DFT results

Within hybrid DFT (HSE06), Fe₆PtPdNi₂ in P4mm, no. 99 (remark: doubtful: it includes the strain energy of another functional's geometry) is found to have a formation energy of -0.2 eV per atom. Within WC, MnRhPdGa in F4̄3m, no. 216 (remark: doubtful: it includes the strain energy of another functional's geometry) is found to have a formation energy of -0.5 eV per atom. Sn3GeTe4 in P2/c was studied in DFT-PBEsol, where its formation energy equals -0.2 eV per atom. TaVSSe3 in P3m1 was studied in TM (remark: doubtful: it includes the strain energy of another functional's geometry), where its formation energy equals -0.9 eV per atom. Within DFT (LDA), CsKOsO₄ in I4̄, no. 82 (remark: doubtful: it includes the strain energy of another functional's geometry) is found to have a formation energy of -1.6 eV per atom. CaCu2Sn2 in I4/mmm was studied in DFT (r2SCAN) (remark: doubtful: it includes the strain energy of another functional's geometry), where its formation energy equals -0.3 eV per atom. Mg₂Hg₂ZnS₅ in R3m, no. 160 was studied in DFT-PBEsol, where its formation energy equals -0.8 eV per atom. Within hybrid DFT (HSE06), Nb₂Ag in P4/nmm, no. 129 (remark: doubtful: it includes the strain energy of another functional's geometry) is found to have a formation energy of 0.1 eV per atom. Within hybrid DFT (HSE06), SrTl₂MoWO₈ in R3m, no. 160 is found to have a formation energy of -2.0 eV per atom. TiCrN in P4/nmm, no. 129 was studied in rMS-RPBEl, where its formation energy equals -1.0 eV per atom. Within hybrid DFT (HSE06), UCuAs₂ in P4/nmm, no. 129 (remark: doubtful: it includes the strain energy of another functional's geometry) is found to have a formation energy of -0.8 eV per atom. Within PET-OMAD-S (machine-learned potential), Sb3S4 in P63/m is found to have a formation energy of -0.1 eV per atom. Pb3Ge7 in I-4m2 was studied in r²SCAN+rVV10 (remark: doubtful: it includes the strain energy of another functional's geometry), where its formation energy equals 0.2 eV per atom. BiBr2I in C2/m was studied in vdW-DF, where its formation energy equals -1.0 eV per atom. Within MACE-MPA-0 (machine-learned potential), La₂Pd₂AlInGa₄ in Pmm2, no. 25 is found to have a formation energy of -0.7 eV per atom. Within r²SCAN+rVV10, MgMn₂Cl₆ in C2/m, no. 12 (remark: not the ground state) is found to have a formation energy of -1.9 eV per atom. Within RPA@r²SCAN, MgTiN₂ in I4₁/amd, no. 141 is found to have a formation energy of -1.4 eV per atom. Within DFT-PBEsol, CsKH2I4 in I422 is found to have a formation energy of -0.9 eV per atom. Within DFT (r2SCAN), Hf2Cr2AlC3 in P63/mmc (remark: doubtful: it includes the strain energy of another functional's geometry) is found to have a formation energy of -0.6 eV per atom. ZrPtSSe₃ in Pm, no. 6 was studied in LAK (remark: doubtful: it includes the strain energy of another functional's geometry), where its formation energy equals -0.9 eV per atom. Within BEEF-vdW, In4B2As5Sb in P3m1 is found to have a formation energy of 0.2 eV per atom. LiFe₂B₂ in I4/mmm, no. 139 was studied in hybrid DFT (HSE06) (remark: doubtful: it includes the strain energy of another functional's geometry), where its formation energy equals 0.2 eV per atom. IrCuZn₆ in Pmm2, no. 25 was studied in MACE-MPA-0 (machine-learned potential), where its formation energy equals -0.1 eV per atom. Within PET-OMAD-S (machine-learned potential), SrMoWS6 in C2/m is found to have a formation energy of -0.9 eV per atom. Within SevenNet-l3i5 (machine-learned potential), V6NiSi in Pm-3 is found to have a formation energy of -0.3 eV per atom. Within hybrid DFT (HSE06), KTlCdSnS4 in I222 is found to have a formation energy of -0.7 eV per atom. Within DFT-PBEsol, ScPd₆Si₂ in P6̄2m, no. 189 is found to have a formation energy of -0.7 eV per atom. Within DFT-PBEsol, TiCoCu₄ in F4̄3m, no. 216 is found to have a formation energy of 0.0 eV per atom. ZrNb2N in P4/nmm was studied in DFT (r2SCAN), where its formation energy equals -0.9 eV per atom. Within r²SCAN+D3(BJ), AuFeClBr₃ in P1, no. 1 is found to have a formation energy of -0.7 eV per atom. Within DFT (LDA), NaHg₂GaSe₃S in Cm, no. 8 (remark: doubtful: it includes the strain energy of another functional's geometry) is found to have a formation energy of -0.6 eV per atom. Within hybrid DFT (HSE06), Ta₅TiGa₂C₂ in Amm2, no. 38 is found to have a formation energy of -0.7 eV per atom.